Ba2LaNbO6 (C2/m), Ir substituting for Nb, 1 in 4
functional: DFT (PBEsol)
calculated gap between filled and empty levels: 0.023 eV

orthorhombic Ba2Pd3AgIn4 (C222, #21), cadmium substituting for indium (site 2 of 3), 1/12 substitution
functional: DFT (PBEsol)
substitution energy: 0.35 eV

orthorhombic V3Mo2Ru (Cmmm, #65), (010) facet, thickness t = 19.2 Å
functional: HSE06 hybrid DFT
calculated band gap: 0.00 eV

rhombohedral Ti4CuAl3 (R3m, #160)
functional: EAM (force field)
remark: without LO-TO splitting
top optical phonon: 284 cm⁻¹